Simulation summary

tetragonal BaCuLaS4 [#107] | DFT-HSE06 (remark: without LO-TO splitting) | ω_max(Γ): 289 cm⁻¹
monoclinic I2PtTe [#11] | rVV10 (remark: without LO-TO splitting) | ω_max(Γ): 179 cm⁻¹
Mn2IrIn [F-43m] | DFT-r2SCAN (remark: not the ground state; without LO-TO splitting) | ω_max(Γ): 229 cm⁻¹
tetragonal LaNb2Ru3 [#123], (100) in-plane biaxial strain of +2.4%, no out-of-plane cell relaxation | DFT-PBEsol (remark: without LO-TO splitting) | ω_max(Γ): 249 cm⁻¹